Calculated properties

## CuSO4 (Cmcm, no. 63)
DFT-PBEsol results
formation energy per atom: -1.14 eV per atom
observed: CuSO4 (chalcocyanite, Pnma): formation enthalpy -184.36 kcal/mol

## Li2ClBr (P4/mmm, no. 123)
HSE06@PBE results
calculated min. direct gap: 6.663 eV